| crystal | theory | mass per unit volume [g/cm3] | decomposition energy ΔE_d (compound minus competing phases) [meV/atom] | cohesive energy per atom [eV/atom] | N(E_F) [per eV per atom] |
|---|---|---|---|---|---|
| ThCr2Si2-type KNi2Se2 | r2SCAN | 5.18 | 39 | 3.67 | 0.55 |